First-principles data

Formula  Space group  System  Method  Remark  Specific surface energy [J m⁻²]
Ni2CuAl4  R-3m, No. 166  (11-20) face, 10.1 Å slab  optB88-vdW  doubtful: it includes the strain energy of another functional's geometry  1.57